{"compound": "the reaction CF2* → CF* + F* on Ru(0001) precovered with 3.9 C per nm²", "system": "1.02 nm² cell", "method": "harmonic transition-state theory on RPBE//rev-vdW-DF2", "remark": "the search may have missed a lower arrangement of the layer", "log10 of the forward rate constant in s⁻¹ at 200 °C": 9.9, "log10 of the forward rate constant in s⁻¹ at 300 °C": 10.4, "log10 of the forward rate constant in s⁻¹ at 400 °C": 10.7, "common logarithm of the rate constant of the back reaction in s⁻¹ per site, at 300 °C and unit coverages": 5.1}
{"compound": "ring-opening step cyclo[CH(O)CHCHCHCH]* -> CHCHCHCHCHO* on the Mo(110) surface", "method": "harmonic transition-state theory on r2SCAN+rVV10//rev-vdW-DF2", "remark": "the same calculation in rev-vdW-DF2 missed its lab check on barriers", "log10 of the forward rate constant in s⁻¹ at 200 °C": 7.4, "log10 of the forward rate constant in s⁻¹ at 300 °C": 8.4, "log10 of the forward rate constant in s⁻¹ at 400 °C": 9.1, "log10(k_rev/s⁻¹) at 300 °C": 3.1}